{"formula": "Na₃PbSb₃Te₇", "sg": "R3, no. 146", "xc": "hybrid DFT (HSE06)", "computed direct gap Eg^dir [eV]": 1.36}
{"formula": "K3S3Cl", "sg": "Ama2", "xc": "r2SCAN+rVV10", "computed direct gap Eg^dir [eV]": 1.79}
{"formula": "Rb₂TeO₃", "sg": "P3̄, no. 147", "xc": "hybrid DFT (HSE06)", "computed direct gap Eg^dir [eV]": 4.95}
{"formula": "RbKTeSe2", "sg": "Cm", "xc": "hybrid DFT (HSE06)", "computed direct gap Eg^dir [eV]": 1.70, "density ρ [g cm⁻³]": 3.84}